DFT (r2SCAN) run on Pu3MgK2O12 (space group P-1) finished: effective hole mass 2° away from the [10−1] direction = 11 mₑ